As3Ga3N4Sb2 [P3m1, no. 156], pressure: 2 GPa; r2SCAN+rVV10 (remark: doubtful); shortest Sb–neighbor distance in the first coordination shell 2.728 angstrom
Al6PAs3Sb2 [Cm, no. 8]; PBE; shortest Sb–neighbor distance in the first coordination shell 2.632 angstrom; longest Sb–neighbour distance in the first coordination sphere 2.682 angstrom
Bi2Sb4SeTe8 [Cm, no. 8]; r2SCAN+D3(BJ); shortest Sb–neighbor distance in the first coordination shell 2.747 angstrom; longest Sb–neighbour distance in the first coordination sphere 3.216 angstrom
TaSbO5 [Pm, no. 6]; PBE; shortest Sb–neighbor distance in the first coordination shell 1.933 angstrom
In6PAs3Sb2 [P3m1], +2.4% biaxial strain in the (0001) plane, other dimensions held; PBE (remark: doubtful: the k-mesh, or the interpolation on it, may be too coarse); shortest Sb–neighbor distance in the first coordination shell 3.149 angstrom; longest Sb–neighbour distance in the first coordination sphere 3.192 angstrom
SnGeSb4Te8 [P2/m, no. 10]; rev-vdW-DF2; shortest Sb–neighbor distance in the first coordination shell 3.018 angstrom; longest Sb–neighbour distance in the first coordination sphere 3.242 angstrom
In2GaSb3 [Cc, no. 9]; r²SCAN; shortest Sb–neighbor distance in the first coordination shell 2.653 angstrom; longest Sb–neighbour distance in the first coordination sphere 2.841 angstrom
NaSb2NbO6 [P4mm]; PBE+D3(BJ) (remark: doubtful); shortest Sb–neighbor distance in the first coordination shell 1.993 angstrom
BiSbSe3 [Cc, no. 9]; PBE; shortest Sb–neighbor distance in the first coordination shell 2.673 angstrom; longest Sb–neighbour distance in the first coordination sphere 2.745 angstrom
Ga2AlSb3 [Pm, no. 6]; r²SCAN; shortest Sb–neighbor distance in the first coordination shell 2.655 angstrom; longest Sb–neighbour distance in the first coordination sphere 2.672 angstrom
ordered AlAs0.875Sb0.125 [Pm, no. 6]; r²SCAN; shortest Sb–neighbor distance in the first coordination shell 2.596 angstrom; longest Sb–neighbour distance in the first coordination sphere 2.637 angstrom
Bi5SbSe4Te5 [Cm]; PBE+D3(BJ); shortest Sb–neighbor distance in the first coordination shell 2.971 angstrom; longest Sb–neighbour distance in the first coordination sphere 3.172 angstrom